ZnTe in F-43m, N on Te's site, charge -1, no free-carrier scattering, 1e20 defects/cm³, 300 K, relaxation-time approximation by r2SCAN + T-matrix and Boltzmann transport (remark: this method missed its lab check on dopants that give free carriers; the defect's scattering is probably a little low) → phonon frequency (below which 50% of the heat is carried) 0.90 THz, phonon mean free path (below which 50% of the heat is carried) 390 nm
Al(CH3CH(CH2)CH3)2Cl adsorbed on the Al/Ru-terminated RuAl(110) surface by rev-vdW-DF2 → shortest bond from adsorbate Al to surface Ru 2.49 Å, shortest bond from adsorbate Al to surface Al 2.67 Å, shortest bond from adsorbate C to surface Ru 2.35 Å, shortest bond from adsorbate H to surface Ru 2.01 Å, shortest bond from adsorbate Cl to surface Ru 2.61 Å, longest Al-C bond length within the adsorbate 2.20 Å
InGaZnO4 (amorphous, surface OH: 6.9 nm⁻²), band of the O-H stretch of hydrogen-bonded OH bonded to Ga and In (one mode per cell) at the reacting site before the step O-H* + WF6 → O-WF5* + HF, 1.2 nm² cell by DFT (PBEsol) (remark: not checked against measurements; one small patch, and a learned potential made the glass; rough, from few k-points) → infrared intensity (per cell, summed over both in-plane directions) 2200 km/mol
4H-SiC in P63mc, Ru on Si's site, 4H polytype, charge +1, spin 1/2, on the hexagonal site of Si, about C1 symmetry, nucleus: Si with 4 C at 1.87 to 1.90 Å, 3.11 Å from the atom with the most spin by DD-PBE0 on HSE06 geometries (remark: sensitive to the k-mesh) → net spin on the atom (in its Voronoi cell) 0.011 electrons
amorphous 3:1:1 indium-gallium-zinc oxide, O atom (bonded to 2 In and 2 Zn at 2.05 to 2.17 Å), defect-free, quenched sample 7 by r2SCAN meta-GGA (remark: such values missed their lab check; a learned potential made the glass) → quadrupole coupling C_Q of ¹⁷O 2.21 MHz, field-gradient asymmetry η 0.79
amorphous In-Ga-Zn oxide (In:Ga:Zn = 2:1:3), Zn atom (neighbours O at 1.98, 2.04, 2.05 and 2.07 Å; nearest metal Ga at 2.86 Å; 2.27 Å from the defect) at an O vacancy (charge +2; the missing O was bonded to 1 In, 1 Ga and 2 Zn; nearest metals Zn at 2.1 Å, Zn at 2.3 Å, In at 2.4 Å, Ga at 2.4 Å and Zn at 3.3 Å) by HSE06 on r2SCAN geometries (remark: such values missed their lab check; a learned potential made the glass) → quadrupole coupling C_Q of ⁶⁷Zn 47.2 MHz, field-gradient asymmetry η 0.17
Si2Cl6 adsorbed on Si-terminated C54-TiSi2(111) precovered with 3.3 (Cp) per nm², 1.82 nm² cell by RPBE//rev-vdW-DF2 (remark: the same calculation in rev-vdW-DF2 missed its lab check on clean surfaces) → adsorption energy (negative if bound) 0.43 eV
MoH2(EtCp)2 adsorbed on Mo(110) precovered with 1.7 (EtCp) per nm², 1.75 nm² cell by rev-vdW-DF2 (remark: this method missed its lab check on clean surfaces; an adsorbate's ring lies on the surface, and has nearly left its metal; it may split as it lands) → change in adsorption energy from the clean surface (positive if weaker) 0.83 eV
Ta_6 cluster supported on a MoTe2 monolayer, lowest form found, unreacted with the surface by rev-vdW-DF2 (remark: the same calculation in r2SCAN+rVV10 missed its lab check) → energy per atom relative to the bulk metal 2.64 eV, binding energy per atom against free atoms (positive if bound) 5.62 eV, energy to split into adsorbed clusters of 4 and 2 atoms 6.18 eV
bare α-Al2O3(0001), surface Al atom (bonded to H and 3 O; 0.6 Å above the adsorbate-free surface's top heavy atom) beside the adsorbed product of the step H2 → H* + H* (H2 dissociates at a bond to H), coverage 0.73 per nm² by r2SCAN+rVV10 (remark: the product may have lower forms) → bond length Al-H 1.58 Å, shortest bond length Al-O 1.74 Å, longest bond length Al-O 1.90 Å
m-HfO2(010) between Pt(111) electrodes, added C atom (bonded to 3 Pt at 1.98 to 2.06 Å and 2 Hf at 2.38 to 2.66 Å; 1.3 Å outside the electrode's outer plane) at C on O's site (1.3 Å outside the electrode's outer plane) in a stack by PBEsol ΔSCF on r2SCAN geometries (remark: atoms' shifts narrowly missed their lab check; one small model of the interface; atoms move off their sites; the oxide's binding energies are probably too high) → core-level C 1s binding energy (from the Fermi level, calibrated to one measured line) 284.00 eV
aqueous oxidation of the Si-Sb bond of SiH2(OH)-SbH2 (a cluster model of antimony-doped silicon) by H2O2 with HF, 3 further explicit waters, etchant at 1 mol/L, its parts already together, one-step oxidation by r2SCAN-D4/SMD//B3LYP-D4 (remark: this method missed its lab check; the change with temperature is unreliable) → log10 of the Eyring rate per bond in s⁻¹ (80 °C, 1 mol/L of preassociated etchant) 2.8